Computed values

* gas-phase insertion reaction of SiF2 with Ti(CH3)Cl3 giving Ti(SiClF2)(CH3)Cl2: transition-state theory with Eckart tunneling on ωB97M-V//ωB97X-D3(BJ) (remark: this method missed its lab check on rates; overstated, as the saddle lies below the reactants; may be far slower at low pressure) log10 of the reaction probability per collision (100 °C, high-pressure limit) -6.0, log10 of the reaction probability per collision (200 °C, high-pressure limit) -5.9, log10 of the reaction probability per collision (300 °C, high-pressure limit) -5.8, log10 of the reaction probability per collision (400 °C, high-pressure limit) -5.7
* formation of RhH(SiH3)2(PF3)3 from RhH(PF3)3 and Si2H6 by gas-phase oxidative addition: transition-state theory with Eckart tunneling on ωB97M-V//ωB97X-D3(BJ) (remark: this method missed its lab check on rates; overstated, as the saddle lies below the reactants; may be far slower at low pressure) log10 of the reaction probability per collision (100 °C, high-pressure limit) -5.7, log10 of the reaction probability per collision (200 °C, high-pressure limit) -5.7, log10 of the reaction probability per collision (300 °C, high-pressure limit) -5.7, log10 of the reaction probability per collision (400 °C, high-pressure limit) -5.7
* gas-phase oxidative addition Ru(Me-amd)2(CO) + Si2H6 → Ru(Me-amd)2(SiH3)2(CO), Me-amd: N,N'-dimethylacetamidinate: transition-state theory with Eckart tunneling on ωB97M-V//ωB97X-D3(BJ) (remark: this method missed its lab check on rates; overstated, as the saddle lies below the reactants; may be far slower at low pressure) log10 of the reaction probability per collision (100 °C, high-pressure limit) -3.4, log10 of the reaction probability per collision (200 °C, high-pressure limit) -3.9, log10 of the reaction probability per collision (300 °C, high-pressure limit) -4.3, log10 of the reaction probability per collision (400 °C, high-pressure limit) -4.5
* gas-phase protolysis Ti(N(CH3)2)3Cp + CH3OH → Ti(N(CH3)2)2(CH3O)Cp + HN(CH3)2: transition-state theory with Eckart tunneling on ωB97M-V//ωB97X-D3(BJ) (remark: this method missed its lab check on rates) log10 of the reaction probability per collision (100 °C, high-pressure limit) -9.6, log10 of the reaction probability per collision (200 °C, high-pressure limit) -9.0, log10 of the reaction probability per collision (300 °C, high-pressure limit) -8.6, log10 of the reaction probability per collision (400 °C, high-pressure limit) -8.3
* gas-phase SiH2Cl2 oxidative addition to the (acac)Cu fragment giving (acac)CuH(SiHCl2), acac: acetylacetonate: transition-state theory with Eckart tunneling on ωB97M-V//ωB97X-D3(BJ) (remark: this method missed its lab check on rates; a lower saddle may exist; needs a change of spin, so may be far slower; may be far slower at low pressure; a path in another spin may be far faster) log10 of the reaction probability per collision (100 °C, triplet path, high-pressure limit) -36.9, log10 of the reaction probability per collision (200 °C, triplet path, high-pressure limit) -30.3, log10 of the reaction probability per collision (300 °C, triplet path, high-pressure limit) -25.9, log10 of the reaction probability per collision (400 °C, triplet path, high-pressure limit) -22.9
* metathesis reaction WOF4 + GeH4 → WH(O)F3 + GeH3F in the gas phase: transition-state theory with Eckart tunneling on ωB97M-V//ωB97X-D3(BJ) (remark: not checked against measurements) log10 of the reaction probability per collision (100 °C, high-pressure limit) -18.6, log10 of the reaction probability per collision (200 °C, high-pressure limit) -15.5, log10 of the reaction probability per collision (300 °C, high-pressure limit) -13.4, log10 of the reaction probability per collision (400 °C, high-pressure limit) -12.0
* metathesis reaction HfHI3 + SiH4 → HfH2I2 + SiH3I in the gas phase: transition-state theory with Eckart tunneling on ωB97M-V//ωB97X-D3(BJ) (remark: not checked against measurements) log10 of the reaction probability per collision (100 °C, high-pressure limit) -17.5, log10 of the reaction probability per collision (200 °C, high-pressure limit) -14.8, log10 of the reaction probability per collision (300 °C, high-pressure limit) -13.0, log10 of the reaction probability per collision (400 °C, high-pressure limit) -11.7
* homogeneous gas reaction Ta(CH3)3Cl2 + GeH3 → Ta(CH3)3Cl + GeH3Cl (abstraction route): transition-state theory with Eckart tunneling on ωB97M-V//ωB97X-D3(BJ) (remark: not checked against measurements; a structure keeps a stray imaginary mode; strong spin-orbit coupling is left out) log10 of the reaction probability per collision (100 °C, high-pressure limit) -7.4, log10 of the reaction probability per collision (200 °C, high-pressure limit) -6.8, log10 of the reaction probability per collision (300 °C, high-pressure limit) -6.3, log10 of the reaction probability per collision (400 °C, high-pressure limit) -6.0
* gas-phase oxidative addition Ru(chd)(CO)2 + HF → RuH(chd)F(CO)2, chd: 1,3-cyclohexadiene: transition-state theory with Eckart tunneling on ωB97M-V//ωB97X-D3(BJ) (remark: this method missed its lab check on rates; may be far slower at low pressure) log10 of the reaction probability per collision (100 °C, high-pressure limit) -14.8, log10 of the reaction probability per collision (200 °C, high-pressure limit) -12.6, log10 of the reaction probability per collision (300 °C, high-pressure limit) -11.1, log10 of the reaction probability per collision (400 °C, high-pressure limit) -10.0
* the gas-phase ligand exchange Si(CH3)(OCH3)3 + Al(CH3)3 → Si(CH3)2(OCH3)2 + Al(CH3O)(CH3)2: transition-state theory with Eckart tunneling on ωB97M-V//ωB97X-D3(BJ) (remark: not checked against measurements) log10 of the reaction probability per collision (100 °C, high-pressure limit) -12.2, log10 of the reaction probability per collision (200 °C, high-pressure limit) -11.2, log10 of the reaction probability per collision (300 °C, high-pressure limit) -10.5, log10 of the reaction probability per collision (400 °C, high-pressure limit) -9.9
* metathesis reaction HfI4 + In(CH3)3 → Hf(CH3)I3 + In(CH3)2I in the gas phase: transition-state theory with Eckart tunneling on ωB97M-V//ωB97X-D3(BJ) (remark: not checked against measurements; overstated, as the saddle lies below the reactants) log10 of the reaction probability per collision (100 °C, high-pressure limit) -3.5, log10 of the reaction probability per collision (200 °C, high-pressure limit) -4.0, log10 of the reaction probability per collision (300 °C, high-pressure limit) -4.3, log10 of the reaction probability per collision (400 °C, high-pressure limit) -4.5
* the gas-phase oxidative addition Ir(hfac)(CO)2 + CH3OH → IrH(CH3O)(hfac)(CO)2, hfac: hexafluoroacetylacetonate: transition-state theory with Eckart tunneling on ωB97M-V//ωB97X-D3(BJ) (remark: this method missed its lab check on rates; may be far slower at low pressure) log10 of the reaction probability per collision (100 °C, high-pressure limit) -26.2, log10 of the reaction probability per collision (200 °C, high-pressure limit) -21.9, log10 of the reaction probability per collision (300 °C, high-pressure limit) -19.0, log10 of the reaction probability per collision (400 °C, high-pressure limit) -16.9
* abstraction B(CH3)3(g) + O(g) → B(CH2)(CH3)2(g) + OH(g): transition-state theory with Eckart tunneling on ωB97M-V//ωB97X-D3(BJ) log10 of the reaction probability per collision (100 °C, high-pressure limit) -4.2, log10 of the reaction probability per collision (200 °C, high-pressure limit) -3.9, log10 of the reaction probability per collision (300 °C, high-pressure limit) -3.6, log10 of the reaction probability per collision (400 °C, high-pressure limit) -3.4
* silylation channel of the gas-phase RuF5 + SiHCl3 reaction leading to Ru(SiCl3)F4 + HF: transition-state theory with Eckart tunneling on ωB97M-V//ωB97X-D3(BJ) (remark: not checked against measurements; a far lower saddle may exist) log10 of the reaction probability per collision (100 °C, high-pressure limit) -15.0, log10 of the reaction probability per collision (200 °C, high-pressure limit) -13.1, log10 of the reaction probability per collision (300 °C, high-pressure limit) -11.8, log10 of the reaction probability per collision (400 °C, high-pressure limit) -10.8
* metathesis reaction SnH2(CH3)2 + AlH3 → SnH3(CH3) + AlH2(CH3) in the gas phase: transition-state theory with Eckart tunneling on ωB97M-V//ωB97X-D3(BJ) (remark: not checked against measurements) log10 of the reaction probability per collision (100 °C, high-pressure limit) -9.9, log10 of the reaction probability per collision (200 °C, high-pressure limit) -8.7, log10 of the reaction probability per collision (300 °C, high-pressure limit) -8.0, log10 of the reaction probability per collision (400 °C, high-pressure limit) -7.5
* gas-phase conversion of BBr(OCH3)2 to B(OCH3)3 via protonolysis by CH3OH with release of HBr: transition-state theory with Eckart tunneling on ωB97M-V//ωB97X-D3(BJ) (remark: this method missed its lab check on rates; overstated, as the saddle lies below the reactants) log10 of the reaction probability per collision (100 °C, high-pressure limit) -6.3, log10 of the reaction probability per collision (200 °C, high-pressure limit) -6.3, log10 of the reaction probability per collision (300 °C, high-pressure limit) -6.2, log10 of the reaction probability per collision (400 °C, high-pressure limit) -6.1